DFT results

Crystal  Symmetry  Case  Method  Remark  Result
tetragonal NbCrS2O10  No. 75  -  PBE  doubtful  density of states within about 0.4 eV of the Fermi level 0.267 states/eV per atom; spin polarisation near the Fermi level 47.08 %
IrCo6  Cmcm  -  r2SCAN  -  density of states within about 0.4 eV of the Fermi level 0.864 states/eV per atom; spin polarisation near the Fermi level -65.81 %; largest spin moment on one atom 1.957 μB
Hf2Ta3NbC6  Pm  -3% biaxial strain in the (001) plane  LDA  -  density of states within about 0.4 eV of the Fermi level 0.290 states/eV per atom
hexagonal Nb2SSe3  No. 187  -  GFN1-xTB (tight binding)  -  density of states within about 0.4 eV of the Fermi level 1.063 states/eV per atom
monoclinic Ti3Zr4HfSi8  No. 6  biaxially strained by +1.5% in the (001) plane  LAK  -  density of states within about 0.4 eV of the Fermi level 0.327 states/eV per atom
orthorhombic NiCoMn2  No. 47  biaxially strained by -1.5% in the (001) plane  PBEsol  -  density of states within about 0.4 eV of the Fermi level 1.254 states/eV per atom; largest spin moment on one atom 2.045 μB; mean in-plane stress, positive in tension -7.399 GPa
orthorhombic Pd8PtFe2Mn  No. 25  fixed MnFe2PtNi8 cell  r2SCAN  -  density of states within about 0.4 eV of the Fermi level 0.558 states/eV per atom; spin polarisation near the Fermi level -25.96 %; largest spin moment on one atom 3.668 μB
trigonal NbTaN2  No. 156  ε = +2% along [11-20], all other strain components zero  AM05  -  density of states within about 0.4 eV of the Fermi level 0.202 states/eV per atom
monoclinic In2AuNi  No. 10  biaxially strained by +0.75% in the (100) plane  PBE  -  density of states within about 0.4 eV of the Fermi level 0.382 states/eV per atom; mean in-plane stress, positive in tension 0.832 GPa
trigonal Mo3TiSe4Te4  No. 156  biaxially strained by +2% in the (0001) plane  vdW-DF2  -  density of states within about 0.4 eV of the Fermi level 0.284 states/eV per atom
Ru5Si3  Pbam  +1.6% biaxial strain in the (001) plane  TPSS  doubtful: the average over energy may be far from the value at the Fermi level itself, and can even change the other way  density of states within about 0.4 eV of the Fermi level 0.720 states/eV per atom
orthorhombic Pd8Ge3Si  No. 25  under 16 GPa  WC  -  density of states within about 0.4 eV of the Fermi level 0.418 states/eV per atom
TiTa2IrCo8  Cm  -  RPBE  -  density of states within about 0.4 eV of the Fermi level 1.153 states/eV per atom
tetragonal MnPdO2  No. 123  -  PBE  -  density of states within about 0.4 eV of the Fermi level 0.438 states/eV per atom; largest spin moment on one atom 4.338 μB
TiNb5W2C4  Pm  -  PBE  -  density of states within about 0.4 eV of the Fermi level 0.429 states/eV per atom
Cu4In7Sn  P-43m  on the lattice of Au4In7Sn  PBE  -  density of states within about 0.4 eV of the Fermi level 0.419 states/eV per atom
ZrTa2C3  C2/c  -  PBE  -  density of states within about 0.4 eV of the Fermi level 0.291 states/eV per atom; energy relative to the Immm order -0.349 meV/atom
Au2O3I  R-3m  at 12 GPa  PBEsol  -  density of states within about 0.4 eV of the Fermi level 0.662 states/eV per atom
B2 lithium auride  -  -  PBEsol  -  density of states within about 0.4 eV of the Fermi level 0.235 states/eV per atom; highest zone-centre vibration of the computed cell 412.1 cm⁻¹
monoclinic V6CN5  No. 10  biaxially strained by -1% in the (001) plane  LDA  -  density of states within about 0.4 eV of the Fermi level 0.767 states/eV per atom
Mo3ReS8  P-6m2  +2.4% biaxial strain in the (0001) plane, other dimensions held  PBE+D3(BJ)  -  density of states within about 0.4 eV of the Fermi level 0.281 states/eV per atom; energy relative to the unstrained cell 12.25 meV/atom; mean in-plane stress, positive in tension 4.476 GPa
Co2P  Pnma  +2.4% biaxial strain in the (100) plane  WC  doubtful  density of states within about 0.4 eV of the Fermi level 0.867 states/eV per atom
orthorhombic PtZrSi2  No. 51  fixed TiPtSi2 cell  PBE  -  density of states within about 0.4 eV of the Fermi level 0.427 states/eV per atom
tetragonal dibismuth tetroxide (BiO2)  No. 136  Imma input geometry  r2SCAN  -  density of states within about 0.4 eV of the Fermi level 0.340 states/eV per atom; energy relative to the fluorite structure -90.04 meV/atom